{"formula": "Cs3Fe2Br9", "sg": "P6_3/mmc, No. 194", "case": "300 K", "xc": "r2SCAN+U+rVV10", "third- to second-order force ratio F3/F2 in percent at classical thermal displacements": 24, "percent of heat-carrying phonon scattering due to four-phonon processes": 14, "wave-like tunneling share of κL in percent": 24}
{"formula": "Mg3CrN4", "sg": "Pmn2_1, No. 31", "case": "300 K", "xc": "r2SCAN", "third- to second-order force ratio F3/F2 in percent at classical thermal displacements": 14, "percent of heat-carrying phonon scattering due to four-phonon processes": 3, "wave-like tunneling share of κL in percent": 1}
{"formula": "Sr3SbN", "sg": "P63/mmc", "case": "at 300 K", "xc": "r2SCAN+rVV10", "third- to second-order force ratio F3/F2 in percent at classical thermal displacements": 15, "percent of heat-carrying phonon scattering due to four-phonon processes": 15, "wave-like tunneling share of κL in percent": 5}
{"formula": "BiMg2IrO8", "sg": "Cmmm, No. 65", "case": "300 K", "xc": "r2SCAN", "third- to second-order force ratio F3/F2 in percent at classical thermal displacements": 14, "percent of heat-carrying phonon scattering due to four-phonon processes": 6, "wave-like tunneling share of κL in percent": 2}
{"formula": "Ba3Bi2", "sg": "P-3m1", "case": "at 300 K", "xc": "r2SCAN+rVV10", "third- to second-order force ratio F3/F2 in percent at classical thermal displacements": 21, "percent of heat-carrying phonon scattering due to four-phonon processes": 11, "wave-like tunneling share of κL in percent": 7}
{"formula": "indium(II) selenide", "sg": "Pnnm, No. 58", "case": "600 K", "xc": "r2SCAN+rVV10", "third- to second-order force ratio F3/F2 in percent at classical thermal displacements": 28, "percent of heat-carrying phonon scattering due to four-phonon processes": 14, "wave-like tunneling share of κL in percent": 6}
{"formula": "P2TeSe6", "sg": "R3", "case": "at 300 K", "xc": "r2SCAN+rVV10", "third- to second-order force ratio F3/F2 in percent at classical thermal displacements": 17, "percent of heat-carrying phonon scattering due to four-phonon processes": 9, "wave-like tunneling share of κL in percent": 8}
{"formula": "ZnIn2GeN4", "sg": "I-42m", "case": "at 600 K", "xc": "r2SCAN", "third- to second-order force ratio F3/F2 in percent at classical thermal displacements": 22, "percent of heat-carrying phonon scattering due to four-phonon processes": 9, "wave-like tunneling share of κL in percent": 1}
{"formula": "CrSnSbO6", "sg": "P4_2nm, No. 102", "case": "600 K", "xc": "r2SCAN+U", "third- to second-order force ratio F3/F2 in percent at classical thermal displacements": 18, "percent of heat-carrying phonon scattering due to four-phonon processes": 6, "wave-like tunneling share of κL in percent": 4}
{"formula": "Hg-1223 (Hg1223)", "case": "600 K", "xc": "r2SCAN", "third- to second-order force ratio F3/F2 in percent at classical thermal displacements": 29, "percent of heat-carrying phonon scattering due to four-phonon processes": 17, "wave-like tunneling share of κL in percent": 22}
{"formula": "aluminate sodalite Sr4Al6O12S", "case": "300 K", "xc": "r2SCAN", "third- to second-order force ratio F3/F2 in percent at classical thermal displacements": 15, "percent of heat-carrying phonon scattering due to four-phonon processes": 21, "wave-like tunneling share of κL in percent": 29}
{"formula": "Sr2SnO4", "sg": "Pbam", "case": "at 600 K", "xc": "r2SCAN", "third- to second-order force ratio F3/F2 in percent at classical thermal displacements": 24, "percent of heat-carrying phonon scattering due to four-phonon processes": 9, "wave-like tunneling share of κL in percent": 10}
{"formula": "Na8SnP4", "sg": "Fd-3m, No. 227", "case": "300 K", "xc": "r2SCAN", "third- to second-order force ratio F3/F2 in percent at classical thermal displacements": 24, "percent of heat-carrying phonon scattering due to four-phonon processes": 10, "wave-like tunneling share of κL in percent": 26}
{"formula": "triclinic bismuth orthoniobate", "case": "300 K", "xc": "r2SCAN", "third- to second-order force ratio F3/F2 in percent at classical thermal displacements": 14, "percent of heat-carrying phonon scattering due to four-phonon processes": 11, "wave-like tunneling share of κL in percent": 32}
{"formula": "Ga2Al4O9", "sg": "P-3c1, No. 165", "case": "300 K", "xc": "r2SCAN", "third- to second-order force ratio F3/F2 in percent at classical thermal displacements": 11, "percent of heat-carrying phonon scattering due to four-phonon processes": 3, "wave-like tunneling share of κL in percent": 5}
{"formula": "antifluorite disodium telluride", "case": "300 K", "xc": "r2SCAN+rVV10", "third- to second-order force ratio F3/F2 in percent at classical thermal displacements": 29, "percent of heat-carrying phonon scattering due to four-phonon processes": 12, "wave-like tunneling share of κL in percent": 2}